Computed values

Calculations on the neutral point defect V_{Rh} in MgRh2NiC [P4/mmm] (30-atom cell) with r2SCAN (remark: doubtful: the average over energy may be far from the value at the Fermi level itself, and can even change the other way) yield a density of states within about 0.4 eV of the Fermi level of 0.382 states/eV per atom.
Calculations on the point defect Ge_{Ga} in Ba2GaSn6 [Fm-3m] (1 in 4) with r2SCAN+SOC yield a density of states within about 0.4 eV of the Fermi level of 0.466 states/eV per atom.
Calculations on the point defect I_{Te} (site 2 of 2) in La6GeTe3S2 [C2/m] (1 in 9) with r2SCAN yield a density of states within about 0.4 eV of the Fermi level of 0.456 states/eV per atom.
Calculations on ZrPtSe3Te [Cm] with r2SCAN+D3(BJ) yield a density of states within about 0.4 eV of the Fermi level of 0.198 states/eV per atom.